DFT results

Fe<sub>4</sub>CoMnNi<sub>2</sub> (space group P4/mmm) by MACE-MPA-0 (machine-learned potential) => E<sub>f</sub> 0.08 eV atom⁻¹
HfMo<sub>2</sub>N<sub>3</sub> (space group P6<sub>3</sub>/mmc) by DFT-PBEsol => E<sub>f</sub> -0.91 eV atom⁻¹
In4Ga4Se6TeS (space group Amm2) by PET-MAD-S 1.6 (machine-learned potential) => E<sub>f</sub> -0.57 eV atom⁻¹
TiMoSe<sub>4</sub> (space group P2/m) by rVV10 => E<sub>f</sub> -0.71 eV atom⁻¹
CoNiIn<sub>2</sub> (space group P4/mmm) by DFT-r2SCAN => E<sub>f</sub> 0.02 eV atom⁻¹
Sr2ZrTiO6 (space group P4/mmm) by DFT-r2SCAN => E<sub>f</sub> -3.53 eV atom⁻¹
Al<sub>4</sub>SbN<sub>3</sub> (space group Cm) by r2SCAN+D4 => E<sub>f</sub> -0.84 eV atom⁻¹
ZnGa<sub>2</sub>S<sub>4</sub> (space group I-42m) by rev-vdW-DF2 => E<sub>f</sub> -0.84 eV atom⁻¹
CoNiAl2 (space group Fm-3m) by DFT-PBE => E<sub>f</sub> -0.60 eV atom⁻¹
Sn<sub>4</sub>S<sub>2</sub>SeTe (space group C2/m) by optB88-vdW => E<sub>f</sub> -0.49 eV atom⁻¹
Au<sub>6</sub>BSi<sub>2</sub> (space group P-62m) by SevenNet-0 (machine-learned potential) => E<sub>f</sub> 0.23 eV atom⁻¹
Sc<sub>5</sub>Al<sub>2</sub>N<sub>7</sub> (space group R-3m) by DFT-PBE => E<sub>f</sub> -1.65 eV atom⁻¹
Si<sub>2</sub>GeO<sub>6</sub> (space group C222) by DFT-r2SCAN => E<sub>f</sub> -2.60 eV atom⁻¹
Sc<sub>5</sub>AlN<sub>6</sub> (space group P4/mmm) by DFT-PBEsol => E<sub>f</sub> -1.91 eV atom⁻¹
Li<sub>4</sub>EuPr<sub>2</sub>Si<sub>4</sub> (space group Immm) by PBE+U => E<sub>f</sub> -0.46 eV atom⁻¹
WTiSe<sub>2</sub>Te<sub>2</sub> (space group P3m1) by rev-vdW-DF2 => E<sub>f</sub> -0.54 eV atom⁻¹